First-principles data

PET-OMat-S (machine-learned potential) gives orthorhombic RuCo₂CuRh₂Al₆ (space group Pmm2, no. 25) a K_0 of 170 GPa. HSE06 gives PtCo3Al4 (space group Im-3m) (remark: doubtful) a K_0 of 152 GPa. PET-OMat-S (machine-learned potential) predicts that rhombohedral Sc₈Ge₄TeSe₃ (space group R3̄m, no. 166) (on the lattice of Sc8Si4TeSe3) has a K_0 of 76 GPa. r2SCAN+rVV10 gives tetragonal tantalum(IV) fluoride (space group I4/mmm, no. 139) a K_0 of 60 GPa.